We ran r2SCAN on Bi6NbO12 [R-3, #148] and found that its elastic constant C11 is 118 GPa, its elastic constant C12 is 63.1 GPa, its elastic constant C13 is 40.7 GPa, its elastic constant C33 is 165 GPa, its elastic constant C44 is 29.9 GPa and its elastic constant C14 is 12.2 GPa.
When YZr7 [Fm-3m] is calculated with r2SCAN, the elastic constant C11 is 104 GPa, the elastic constant C12 is 69.4 GPa and the elastic constant C44 is 46.2 GPa.
When CuAl5Te8 [P-42m, #111] is calculated with r2SCAN+rVV10, the closest Cu–Te contact distance is 2.58 Å and the closest Al–Te contact distance is 2.60 Å.
We ran r2SCAN shifted to the HSE06 gap on Ba2CeO4 [I4/mmm, #139] and found that its index of refraction at 589 nm for light polarized perpendicular to the c-axis is 1.98 and its refractive index along the c axis at 589 nm is 2.05.
When the Mössbauer hyperfine parameters of 99Ru in Y3RuIr2In2Sn [Amm2, #38] is calculated with r2SCAN, the Ru isomer shift δ (vs. Ru metal) is -0.40 mm/s, the e²qQ for Ru is 0.69 mm/s, the Ru-site Vzz is 8.96 ×10²¹ V/m² and the electric field gradient asymmetry η at the ruthenium nucleus is 0.16.
When ScPd4Sn [C2/m, #12] is calculated with r2SCAN, the interband ε2 at 0.5 eV is 51, the interband ε2 at 0.75 eV is 35, the interband ε2 at 1 eV is 27, the interband ε2 at 1.25 eV is 19, the interband ε2 at 1.5 eV is 15 and the interband ε2 at 2 eV is 14.
We ran r2SCAN on Ni2CuGa [Fm-3m] and found that its mean Bader atomic volume of nickel is 11.5 Å3, its mean Bader atomic volume of copper is 10.8 Å3 and its mean Bader atomic volume of gallium is 11.5 Å3.
When HoAu4 [I4/m, #87] is calculated with r2SCAN, the interband ε2 at 3 eV is 10 and the interband ε2 at 5 eV is 7.8.
We ran r2SCAN on Cm5Re2O12 [C2/m] and found that its hull distance is 6 meV per atom, its cohesive energy of the solid is 6.54 eV per atom, its density ρ is 11.12 g/cc, its net magnetisation is 0.00 μB per formula unit and its formation energy with SOC is -2.934 eV per atom.
We ran r2SCAN+rVV10 on vacancy-ordered double perovskite rubidium hexabromopalladate and found that its electron effective mass mn* (density of states) is 0.91 m_0, its effective density of states in the conduction band at 300 K is 2.2e+19 cm⁻³, its E_CB2 − E_CB1 is 1.03 eV, its hole eff. mass is 1.4 m_0, its hole density-of-states effective mass is 5.5 m_0 and its effective density of states for holes at T = 300 K is 3.3e+20 cm⁻³.
When Mg2AuAl [P63/mmc] is calculated with r2SCAN, the Au 5d PDOS at EF (states/eV/Au atom) is 0.060 and the Al 3p PDOS at EF (states/eV/Al atom) is 0.44.
We ran r2SCAN on CuCo4S8 [F-43m, #216] and found that its Cu 3d PDOS at EF (states/eV/Cu atom) is 0.52, its Co 3d PDOS at EF (states/eV/Co atom) is 0.78 and its S 3p PDOS at EF (states/eV/S atom) is 0.59.